Formula; Space group; System; Method; Remark; Result
InZn4Ag; F-43m; -; r²SCAN+SOC; doubtful; density of states within about 0.4 eV of the Fermi energy 0.338 states/eV per atom
manganese aluminium boride MAB phase; Cmmm; Pd_Al center, 1 in 5; DFT-PBEsol; doubtful: it relaxed to a cell whose proportions differ from the given one's by over 8%; "density of states within about 0.4 eV of the Fermi energy 0.722 states/eV per atom; spin polarization near EF 2.15 %; total spin moment per cell 0.927 Bohr magnetons; largest local spin magnetic moment μ_spin 0.111 Bohr magnetons"
Mo15Nb; Pm-3m; Nb_Mo⁰ center (site 4 of 4), 32-atom cell; rMS-RPBEl; -; density of states within about 0.4 eV of the Fermi energy 0.554 states/eV per atom
NiLaSiN; P4/nmm; C_N center, 1 in 8; HSEsol; -; density of states within about 0.4 eV of the Fermi energy 0.337 states/eV per atom
HfNb2WN4; P-6m2; neutral N interstitial, 32-atom cell; SOGGA11; -; density of states within about 0.4 eV of the Fermi energy 0.316 states/eV per atom
Ga2La6NO; I4/mmm; Zr_La center, 1 in 18; DFT-r2SCAN; -; density of states within about 0.4 eV of the Fermi energy 0.580 states/eV per atom
Sr2CaInN; P4/mmm; -; DFT-r2SCAN; -; density of states within about 0.4 eV of the Fermi energy 0.778 states/eV per atom
Nb (niobium metal); -; Ba_Nb center, 12.5% Ba; DFT (LDA); -; density of states within about 0.4 eV of the Fermi energy 1.195 states/eV per atom
Ti3VC3; Cmcm; -; DFT-HSE06; -; density of states within about 0.4 eV of the Fermi energy 0.328 states/eV per atom
Ta3As; P1; -; rev-vdW-DF2; -; density of states within about 0.4 eV of the Fermi energy 0.609 states/eV per atom
MoNbSe4; R3m; Nb_i⁰ center, 24-atom cell; GFN1-xTB (tight binding); doubtful: it relaxed to a cell whose proportions differ from the given one's by over 8%; density of states within about 0.4 eV of the Fermi energy 0.670 states/eV per atom
Ti2PSb; P6_3/mmc; -; DFT-HSE06; -; density of states within about 0.4 eV of the Fermi energy 0.310 states/eV per atom
Zr7TiCo4; C2/m; close pair; DFT-r2SCAN; -; "density of states within about 0.4 eV of the Fermi energy 1.054 states/eV per atom; pair binding energy (negative = bound) -0.061 eV"
InCr2Se4; I4_1/amd; -; AM05; -; "density of states within about 0.4 eV of the Fermi energy 0.375 states/eV per atom; spin polarization near EF 25.91 %; largest local spin magnetic moment μ_spin 3.164 Bohr magnetons"
PtSrSb; P-6m2; -; DFT (LDA); doubtful; density of states within about 0.4 eV of the Fermi energy 0.482 states/eV per atom
Al2Pt3Mn; P4/mmm; Co_Pt center (next to 8 Al and 4 Pt), 1 in 12; DFT-PBEsol; -; "density of states within about 0.4 eV of the Fermi energy 0.335 states/eV per atom; total spin moment per cell 0.000 Bohr magnetons; largest local spin magnetic moment μ_spin 3.696 Bohr magnetons"
SnGe7; C2/m; neutral Ge vacancy (site 5 of 5), 32-atom cell; GFN1-xTB (tight binding); doubtful: a label or description may not fit the structure that was computed; density of states within about 0.4 eV of the Fermi energy 0.285 states/eV per atom
Rh6LaSi4; P-6m2; As_Si center (8-fold site), 1 in 12; r²SCAN+SOC; -; density of states within about 0.4 eV of the Fermi energy 0.353 states/eV per atom
Sc4SiTe3; I4/mmm; I substituting for Te (site 1 of 2), 1 in 15; HISS; -; density of states within about 0.4 eV of the Fermi energy 0.357 states/eV per atom
Hf4SiC2; P2_1/m; Ge_C center, 1 in 8; DFT (LDA); -; density of states within about 0.4 eV of the Fermi energy 0.431 states/eV per atom
CoV7; Im-3m; Mo_V center (next to 8 V), 1 in 28; DFT (LDA); -; density of states within about 0.4 eV of the Fermi energy 1.277 states/eV per atom
C11b molybdenum digermanide; -; La_Mo center, 1 in 9; DFT-r2SCAN; -; density of states within about 0.4 eV of the Fermi energy 0.299 states/eV per atom
Cu8YMg3; Cm; Ni_Cu center (site 1 of 4), 1 in 24; DFT-r2SCAN; -; density of states within about 0.4 eV of the Fermi energy 0.451 states/eV per atom
La6GeAs3S2; P-1; -; SG4; -; density of states within about 0.4 eV of the Fermi energy 0.304 states/eV per atom